Calculated properties

Yb in place of Al at the 180° domain wall on (11-20) in wurtzite AlN, the armchair inversion boundary, charge 0, one defect per 107 Å² of wall, wall moving held flat / r2SCAN+rVV10 (remark: not checked against measurements) / barrier to the wall stepping through the defect in the more favourable direction 1.854 eV / Eb (wall step through the defect, harder direction) 1.854 eV / overall energy barrier for the domain wall to pass the defect, easier direction 2.146 eV / highest overall energy barrier for domain-wall motion past the defect in the harder direction 2.146 eV / Eb of the pristine domain wall (same wall area) 2.042 eV
F substituting for O at the 180° domain wall on (010) in ferroelectric orthorhombic (Pca2_1) HfO2, tetragonal mode in phase across the wall, in-register polar layers, +1 charge state, defect position (0.25, 0.25, 0.25) in nonpolar parent cell units, O site of coordination number 4, one defect every 53 Å² of wall, non-crossing wall motion (O within its cation tetrahedron) / HSE06 on r2SCAN+rVV10 geometries (remark: not checked against measurements; uncorrected for its images' field, which can attract the wall) / barrier to the wall stepping through the defect in the more favourable direction 0.007 eV / Eb (wall step through the defect, harder direction) 0.434 eV / overall energy barrier for the domain wall to pass the defect, easier direction 0.788 eV / highest overall energy barrier for domain-wall motion past the defect in the harder direction 0.789 eV
Sc substituting for Al at the 180° domain wall on (10-10) in wurtzite AlN, zigzag inversion domain boundary IDB*, +2% biaxial strain in the basal plane, charge state 0, one defect per 93 Å² of wall area, wall kept planar as it moves / PBEsol on r2SCAN+rVV10 geometries (remark: not checked against measurements) / barrier to the wall stepping through the defect in the more favourable direction 2.177 eV / Eb (wall step through the defect, harder direction) 2.328 eV / overall energy barrier for the domain wall to pass the defect, easier direction 2.422 eV / highest overall energy barrier for domain-wall motion past the defect in the harder direction 2.434 eV / Eb of the pristine domain wall (same wall area) 2.288 eV
Ca substituting for Al at the 180° domain wall on (21-30) in wurtzite AlN, IDB* model, kink interval 2½ cells, step mechanism: kink motion, charge: -1, wall area per defect: 82 Å² / PBEsol on r2SCAN+rVV10 geometries (remark: not checked against measurements; uncorrected for its images' field, which can attract the wall) / barrier to the wall stepping through the defect in the more favourable direction 0.740 eV / Eb (wall step through the defect, harder direction) 0.773 eV / overall energy barrier for the domain wall to pass the defect, easier direction 1.199 eV / highest overall energy barrier for domain-wall motion past the defect in the harder direction 1.226 eV
vacancy of Li at the 180° domain wall on (11-20) in R3c LiNbO3, Y wall, defect charge -1, fractional position (0.25, 0.25, 0.25) in the non-polar parent's rhombohedral cell, areal density one defect per 82 Å² / r2SCAN+rVV10 (remark: not checked against measurements; uncorrected for its images' field, which can attract the wall) / barrier to the wall stepping through the defect in the more favourable direction 0.112 eV / Eb (wall step through the defect, harder direction) 0.163 eV / overall energy barrier for the domain wall to pass the defect, easier direction 0.319 eV / highest overall energy barrier for domain-wall motion past the defect in the harder direction 0.320 eV
Gd substituting for Hf at the 180° domain wall on (010) in ferroelectric orthorhombic (Pca2_1) Hf0.5Zr0.5O2, Pbca-like wall with tetragonal mode reversed and polar layers in registry, layered cation order along c, q = -1, defect at (0, 0, 0) in the nonpolar parent cell, one defect per 53 Å² of wall, wall motion with O passing through the cation plane / r2SCAN+rVV10 (remark: not checked against measurements; uncorrected for its images' field, which can attract the wall) / barrier to the wall stepping through the defect in the more favourable direction 0.801 eV / Eb (wall step through the defect, harder direction) 0.857 eV / overall energy barrier for the domain wall to pass the defect, easier direction 0.814 eV / highest overall energy barrier for domain-wall motion past the defect in the harder direction 0.865 eV
C substituting for N at the 180° domain wall on (10-10) in wurtzite AlN, zigzag-type IDB*, defect charge state -1, defect coverage of one per 185 Å² of wall, planar wall displacement / LDA on r2SCAN+rVV10 geometries (remark: not checked against measurements; uncorrected for its images' field, which can attract the wall) / barrier to the wall stepping through the defect in the more favourable direction 5.454 eV / Eb (wall step through the defect, harder direction) 5.529 eV / overall energy barrier for the domain wall to pass the defect, easier direction 5.822 eV / highest overall energy barrier for domain-wall motion past the defect in the harder direction 5.841 eV
Y substituting for Hf at the 180° domain wall on (010) in ferroelectric orthorhombic (Pca2_1) HfO2, opposite tetragonal-mode signs in the two domains, no polar-layer offset (locally Pbca), q = -1, defect at nonpolar parent coordinates (0, 0, 0), 53 Å² of DW per defect, DW motion with O crossing the cation plane / HSE06 on r2SCAN+rVV10 geometries (remark: not checked against measurements; uncorrected for its images' field, which can attract the wall) / barrier to the wall stepping through the defect in the more favourable direction 1.043 eV / Eb (wall step through the defect, harder direction) 1.069 eV / overall energy barrier for the domain wall to pass the defect, easier direction 1.043 eV / highest overall energy barrier for domain-wall motion past the defect in the harder direction 1.069 eV